First-principles data

We ran DFT (r2SCAN) on ZrGe (P63/mmc) and found that its E$_{f}$ is -0.68 eV/atom.
When ScZn3InO6 (R3m) is calculated with r2SCAN+D3(BJ)-ATM, the E$_{f}$ is -2.10 eV/atom.
When AuNi$_{4}$Hf (F$\bar{4}$3m) is calculated with DFT (LDA), the E$_{f}$ is -0.51 eV/atom.
When CoZrGe$_{2}$ (P4/nmm) is calculated with DFT-PBEsol, the E$_{f}$ is -0.63 eV/atom.
When ZnAgLiBr4 (#82) is calculated with hybrid DFT (HSE06), the E$_{f}$ is -1.13 eV/atom.
We ran PET-OMat-S (machine-learned potential) on MgCaAsN$_{3}$ (P2$_{1}$) and found that its E$_{f}$ is -0.59 eV/atom.
When Ti6Si2C (P-62m) is calculated with DFT (LDA), the E$_{f}$ is -0.72 eV/atom.
When Sn2ZrTiP2 (P4mm) is calculated with hybrid DFT (HSE06), the E$_{f}$ is -0.40 eV/atom.
We ran DFT (r2SCAN) on ordered In$_{0.5}$Ga$_{0.5}$ (Fd$\bar{3}$m) and found that its E$_{f}$ is 0.16 eV/atom.
We ran optB88-vdW on Al$_{6}$PdSc$_{2}$ (P$\bar{3}$m1) (remark: doubtful: it includes the strain energy of another functional's geometry) and found that its E$_{f}$ is -0.53 eV/atom.
We ran hybrid DFT (HSE06) on GaGe (Cmc2$_{1}$) (remark: doubtful: it includes the strain energy of another functional's geometry) and found that its E$_{f}$ is 0.07 eV/atom.
When Mg$_{6}$Ni$_{3}$RhCo$_{2}$ (Immm) is calculated with DFT (r2SCAN), the E$_{f}$ is 0.00 eV/atom.
When BiSc$_{4}$Sb$_{3}$ (Cmmm) is calculated with mBEEF, the E$_{f}$ is -0.96 eV/atom.
We ran DFT-PBEsol on BaAg2GeS2Te2 (C2) and found that its E$_{f}$ is -0.61 eV/atom.
We ran hybrid DFT (HSE06) on Sn$_{5}$Ge$_{4}$Si$_{3}$ (Cm) and found that its E$_{f}$ is 0.15 eV/atom.
When ZrHfLu$_{4}$N$_{6}$ (C2/m) is calculated with SOGGA11 (remark: doubtful: it includes the strain energy of another functional's geometry), the E$_{f}$ is -1.78 eV/atom.
When ScAuS$_{2}$ (R$\bar{3}$m) is calculated with DFT (r2SCAN), the E$_{f}$ is -1.42 eV/atom.
When Cu2GaSbSe4 (I-42m) is calculated with PET-OMat-S (machine-learned potential), the E$_{f}$ is -0.26 eV/atom.
When full-Heusler InCo$_{2}$Fe is calculated with r2SCAN+rVV10, the E$_{f}$ is 0.01 eV/atom.
When Rh$_{3}$Hf$_{2}$Y (P4/mmm) is calculated with r2SCAN+SOC, the E$_{f}$ is -0.92 eV/atom.
When Sn$_{2}$HgMgP$_{4}$ (I$\bar{4}$) is calculated with PBEsol+D3(BJ), the E$_{f}$ is -0.10 eV/atom.
We ran hybrid DFT (HSE06) on Nb$_{2}$Ti$_{2}$CN$_{3}$ (Amm2) (remark: doubtful: it includes the strain energy of another functional's geometry) and found that its E$_{f}$ is -1.04 eV/atom.
When ordered Sn$_{0.5}$Ge$_{0.5}$Se$_{2}$ (P$\bar{4}$2c) is calculated with DFT (LDA), the E$_{f}$ is -0.22 eV/atom.
When SnAg (P2/m) is calculated with hybrid DFT (HSE06) (remark: doubtful: it includes the strain energy of another functional's geometry), the E$_{f}$ is 0.13 eV/atom.